Computed values

Compound  Symmetry  System  Theory  Remark  Result
Pca2_1 ZrO2 (111) slab in vacuum (5 cation layers)  -  polar c axis, Cl⁻ adsorption on the positive face and H⁺ adsorption on the negative face, 1 of each per 46 Å² surface cell  r2SCAN+rVV10  not checked against measurements  specific surface energy (mean of both faces, relative to the crystal and free HCl at 0 K) 1.1 J m-2; relative energy ΔE taking the bulk m-phase (P21/c) and isolated HCl at 0 K as zero 348.4 meV per cation; energy of the parent bulk crystal relative to the bulk monoclinic (P21/c) phase 34.8 meV per cation; total-energy change per pair of compensating surface charges, relative to the bare film, with HCl consumed (negative if favored) -2.803 eV
α-Ti  -  r²SCAN geometry  LAK + Boltzmann transport with a constant mean free path  not checked against measurements; the lattice has imaginary phonons at 295 K in one or more functionals  transverse orbital magnetoresistance ratio averaged over three axes for field times mean free path of 100 T nm 0.25 %; transverse orbital magnetoresistance ratio averaged over three axes for field times mean free path of 1000 T nm 16 %; orbital Δρ_∥/ρ_0 averaged over three axes at Bℓ = 100 T·nm 0.044 %; orbital Δρ_∥/ρ_0 averaged over three axes at Bℓ = 1000 T·nm 1.5 %
cyclo[CCCHCHCHCH] adsorbed on Si-terminated C54-TiSi2(111)  -  -  RPBE//rev-vdW-DF2  the same calculation in rev-vdW-DF2 missed its lab check  formation energy relative to CH4(g) and H2(g) 7.88 eV
bare (0001) face of ruthenium  -  reaction [C2H5S]* + Hf(NMe2)4 → NMe2* + [C2H5S]Hf(NMe2)3 (Hf(NMe2)4 = tetrakis(dimethylamido)hafnium) at a full inhibitor layer of diethyl sulfide (bound by Et2S → C2H5S* + C2H5*; 2.5 per nm²), 1.57 nm² surface unit cell  optB88-vdW//r2SCAN+rVV10  not checked against measurements  reaction energy from the separated reactants to the separated products 1.71 eV
InGaZnO4 (amorphous, low density, 5.24 g/cm³)  -  O atom (bonded to 3 Ga at 1.87 to 1.94 Å), quenched, defect-free, sample ID 7  r²SCAN  such values missed their lab check; a learned potential made the glass  nuclear quadrupole coupling constant C_Q of ¹⁷O 4.57 MHz; η (EFG) 0.22
splitting of Al(CH3)3F* into co-products Al(CH3)2F* and CH3* on the (321) face of molybdenum  -  -  harmonic transition-state theory on r2SCAN+rVV10//rev-vdW-DF2  the same calculation in rev-vdW-DF2 missed its lab check on barriers; the barrier may be far too high, as the path may not begin at the reactant's lowest pose; the path may not begin at the reactant's pose  log10 of the backward rate constant in site⁻¹ s⁻¹ at 300 °C and unit coverages -2.5
beta-Si3N4  P63/m, hexagonal  migration of the phosphorus interstitial, path: the lowest for long-range travel along one line, charge +1  GGA-PBEsol  a rival form or path lies close; not checked against measurements  minimum eigenvalue of ΔP_ij = P_ij(saddle) − ⟨P_ij(ground state)⟩, averaged over orientations, P being the elastic dipole tensor (positive for expansion) -3.1 eV; second-largest eigenvalue of the migration dipole tensor P_sad − ⟨P_gs⟩, ground state averaged over its orientations, positive sign for dilation -2.7 eV; max. principal value of the migration dipole tensor, transition state minus orientational average of the ground state (> 0 for expansion) 0.9 eV
thermal atomic layer deposition of Ir on Ir(111) from IrCl(CO)3 and (CH3)2NNH2, with IrCl(CO)3 dosed first  -  doses: 10 Pa for 2 s then 100 Pa for 10 s, with 5 s purges  a mean-field microkinetic model on RPBE//rev-vdW-DF2 (worse than guessing on published processes)  this model missed its lab check; the model has no sink for the precursor's carbon, so any that stays limits growth; unlimited, CVD-like growth from an endless supply of gas, with solid C favoured  net Ir atom uptake per ALD cycle at 300 °C 13 atoms/nm²
initially clean Ag(111) after adsorption of 3.5 I atoms per nm²  -  surface unit cell of 0.86 nm²  RPBE//r2SCAN+rVV10  r2SCAN+rVV10 missed its lab check on level shifts  electronic work function 4.73 eV; ΔΦ relative to the unmodified surface 0.47 eV
Si–Si bond scission in Si(SiH3)2(OH)-SiH3 (Si cluster model) by aqueous F⁻ in the presence of NH4⁺  -  3 additional explicit water molecules, 1 M preassociated etchant, associative pathway  PBE0-D3(BJ)/SMD//B3LYP-D4  this method missed its lab check  Gibbs free energy barrier at 25 °C (largest rise from the reactants or any preceding minimum) 69.9 kJ mol⁻¹; log10 k (Eyring, per bond, k in s⁻¹, 25 °C, 1 M preassociated etchant) 0.5
bare Cu(111) surface versus a methylated amorphous SiO2 surface used to model SiOCH, with 2.8 Si-CH3 and 1.4 OH per nm²  -  initial uptake of bis(cyclopentadienyl)cobalt after the inhibitor aniline (100 Pa; a layer with a one-molecule gap in each cell wherever it stays), partial pressure of the precursor: 10 Pa  transition-state theory on rev-vdW-DF2//r2SCAN+rVV10 (no better than guessing on published processes)  this method missed its lab check on sticking probabilities; first steps on ideal surfaces, not a film's selectivity; one patch of a glass that a learned potential made; the slab may have a lower form; this approach missed its lab check on selectivity; uptake on Cu(111) is rough; uptake on SiOCH is rough  log10 of the uptake selectivity for Cu(111) over SiOCH (ratio of rates) at 150 °C 10.5; log10 of the uptake selectivity for Cu(111) over SiOCH (ratio of rates) at 250 °C 7.4; log10 of the uptake selectivity for Cu(111) over SiOCH (ratio of rates) at 350 °C 5.4
an extra B atom in amorphous Ta36Si14N50  -  relaxed from the largest voids, mean over sites  r²SCAN  not checked against measurements; a learned potential made the glass; the glass settled further at some sites  insertion energy relative to bulk B -0.03 eV